ScAlN2 (Pmc21), C on N's site, site 2a at 0 0.18 0.56 / r2SCAN with HSE06 band edges / zero-phonon energy for electron capture at a centre of charge 0: 2.57 eV / Franck–Condon relaxation energy on electron trapping by the 0 charge state: 0.62 eV / average phonon energy ⟨ħω⟩ for electron trapping at a defect of charge 0: 66 meV / S (Huang–Rhys, lower bound) for e⁻ capture at q = 0: 9.3 / classical barrier for electron capture by multiphonon emission at a center of charge 0: 1.54 eV / emission maximum assuming radiative electron capture by a center of charge 0: 1.95 eV
lead zirconium titanium oxide (Pb3ZrTi2O9) (#8), Al_Ti, Wyckoff site 2a, x = 0.31, y = 0, z = 0.82 / r2SCAN with HSE06 band edges / zero-phonon energy for electron capture at a centre of charge 0: 3.02 eV / Franck–Condon relaxation energy on electron trapping by the 0 charge state: 0.87 eV / average phonon energy ⟨ħω⟩ for electron trapping at a defect of charge 0: 44 meV / S (Huang–Rhys, lower bound) for e⁻ capture at q = 0: 20.1 / classical barrier for electron capture by multiphonon emission at a center of charge 0: 1.32 eV / emission maximum assuming radiative electron capture by a center of charge 0: 2.15 eV